First-principles data

1. Mn-Rh-Pd-Au compound Mn4Rh2PdAu (space group Immm): r2SCAN meta-GGA formation energy -0.5 eV/atom
2. CoCu2Ga6 (space group I4/mmm): r2SCAN meta-GGA formation energy -0.1 eV/atom
3. Ba2CuRuO6 (space group I4/mmm): r2SCAN meta-GGA formation energy -1.9 eV/atom
4. InCuP2S6 (space group Cc): DFT (PBE) formation energy -0.3 eV/atom
5. chromium vanadium oxide CrVO3 (space group P2/c): r2SCAN+U formation energy -2.4 eV/atom
6. cesium rhodium silver arsenide CsRhAgAs (space group P4/nmm): DFT (PBE) formation energy -0.3 eV/atom
7. Os-Cu-Al compound OsCuAl3 (space group P3m1): r2SCAN meta-GGA formation energy -0.4 eV/atom
8. Ru2MnCa4LiO12 (space group P2_1/c): r2SCAN+U formation energy -2.3 eV/atom